{"formula": "La2CoNi2", "sg": "Cmce, No. 64", "xc": "DFT (PBE)", "a [Å]": 4.896, "b-axis length [Å]": 9.834, "lattice parameter c [Å]": 7.890}
{"formula": "Cu6SnSb", "sg": "Pmm2, No. 25", "case": "+1.5% strain applied along the [001] axis", "xc": "DFT (PBE)", "a [Å]": 4.307, "b-axis length [Å]": 5.557, "lattice parameter c [Å]": 4.994, "mass density [g cm⁻³]": 8.639, "average distance from each atom to its closest neighbor [Å]": 2.653, "minimum first-shell distance around Cu [Å]": 2.610}